DFT results

CrRh3 (#221), arsenic incorporated on the rhodium sublattice, on 1 of 24 sublattice sites by PBEsol -> substitution energy -0.28 eV
Ti10Ge3Si3 (Amm2), neutral Ti vacancy (next to 2 Ge, 3 Si and 10 Ti), 32-atom cell, from the pure elements by r2SCAN -> defect formation energy 3.46 eV
TaCo8 (I4/mmm), (110) surface, 10.6 Å film by LDA -> work function 4.60 eV
SrPdPt2O6 (Cmmm), neutral O vacancy (4-fold site), 30-atom cell by PBEsol -> density of states within about 0.4 eV of the Fermi level 0.199 states/eV per atom